First-principles data

Within r2SCAN+rVV10, polar orthorhombic (Pca21) HfO2 with Si on 6.25% of the cation sites (clamped to the polar phase's (111) plane at 0% biaxial strain, in its own lowest orientation, one quasi-random Hf30Si2O64 cell) is found to have an average Bader charge per Si atom of 3.30 e, an average Bader charge per Hf atom of 2.73 e and an average Bader charge per O atom of -1.38 e.
Within r2SCAN+rVV10, Si-doped m-ZrO2 (P21/c), 6.25 cat% Si (clamped to the polar phase's (001) plane at 0% biaxial strain, in its own lowest orientation, one quasi-random Zr30Si2O64 cell) is found to have an average Bader charge per Si atom of 3.29 e, an average Bader charge per Zr atom of 2.69 e and an average Bader charge per O atom of -1.36 e.
Within r2SCAN+rVV10, Si-doped m-Hf0.5Zr0.5O2 (P21/c), 6.25 cat% Si (clamped to the polar phase's (111) plane at -1% biaxial strain, in its own lowest orientation, one quasi-random Hf15Zr15Si2O64 cell) (remark: the monoclinic phase is strongly distorted) is found to have an average Bader charge per Si atom of 3.30 e, an average Bader charge per Hf atom of 2.73 e, an average Bader charge per Zr atom of 2.69 e and an average Bader charge per O atom of -1.37 e.